We ran HSE06 on monoclinic Ba2Ir2BGe2(010) surface in C2/m, No. 12 (6.4-Å-thick slab) (remark: doubtful: it includes the strain energy of another functional's geometry) and found that its surface energy is 1.08 J/m².